compound; symmetry; theory; remark; result
Ga2Al3N4P; Imm2; r2SCAN; doubtful; hole mass (harmonic mean over directions) 0.392 m_e
PdPtAg2; P4/mmm; HSE06; doubtful: it includes the strain energy of another functional's geometry; formation energy -0.05 eV per atom
NaBa2SbO; P4/mmm; MACE-MPA-0+D3(BJ) (machine-learned potential); -; bulk modulus 42 GPa
Al4ScP3Se3; Pmm2; SCAN+rVV10; -; hole mass (harmonic mean over directions) 0.835 m_e